DFT (PBEsol) predicts that Ni2CuIn4 (space group I4/mmm, tetragonal) has a volume of 17.1 Å³ per atom.
DFT (LDA) gives AuCuHgGeS4 (space group I-4, tetragonal) (using the AuCuHgSiS4 cell parameters) a calculated band gap of 0.00 eV.
DFT (r2SCAN) predicts that ordered Sc0.6Al0.4N (space group R-3m, rhombohedral) (+2% equibiaxial strain in (0001)) has an energy relative to the unstrained cell of 13.79 meV/atom and a mean in-plane stress, positive in tension of 10.53 GPa.
PET-MAD-S 1.6 (machine-learned potential) gives NaLiZrSe3 (space group C2/m, monoclinic) (ε_biax = +1.6% in the (001) plane, all other strains zero) a lowest optical phonon at the zone centre (negative if imaginary) of 50.96 cm⁻¹.
DFT (PBEsol) predicts that Pb3CdSe4 (space group C2/m, monoclinic) (remark: doubtful) has a static permittivity of 90.2.
revTPSS predicts that Zn2Si (space group Fm-3m, cubic) has an energy of formation of 0.15 eV per atom.
DFT (LDA) gives BiGaO3 (space group Cm, monoclinic) (remark: doubtful: the cell is unstable against strain in DFT) a bulk modulus of 124 GPa.
rev-vdW-DF2 predicts that Hf3PbO8 (space group Immm, orthorhombic) (-1% equibiaxial strain in (001)) has an energy relative to the unstrained cell of 4.086 meV/atom and a mean in-plane stress, positive in tension of -5.194 GPa.